Simulation summary

Crystal  Symmetry  Case  Method  Remark  Result
V₂Sn₃Se₁₀  No. 164  at a pressure of 2 GPa  HLE17  -  net spin moment 0.15 μ_B/atom
NiAu₂CuSn₂  No. 71  -  PET-OMat-S (machine-learned potential)  -  ΔHf -0.12 eV atom⁻¹
KZnCoH₆  No. 149  cell parameters taken from RbZnCoH₆  SevenNet-0+D3(BJ) (machine-learned potential)  doubtful: it relaxed to a cell whose proportions differ from the given one's by over 8%  shear modulus (VRH average) 18.67 GPa; aggregate Young's modulus Y (VRH) 48.03 GPa; stiffness matrix element C11 87.55 GPa; stiffness matrix element C12 41.92 GPa; stiffness matrix element C13 9.75 GPa; stiffness matrix element C33 57.65 GPa
PdCo₆Au₂In₃  No. 156  -  DFT (PBEsol)  -  D_calc 11.09 g/cm3; mean nearest-neighbor separation 2.471 Å; a 4.211 Å; lattice constant c 11.68 Å; first-shell ⟨d⟩ at the Co site 2.690 Å